Crystal, Theory, Change in cohesive energy on going from DFT to auxiliary-field QMC [eV per atom]
tetragonal thallium indium telluride, AFQMC on cohesion (against r²SCAN+rVV10), -0.08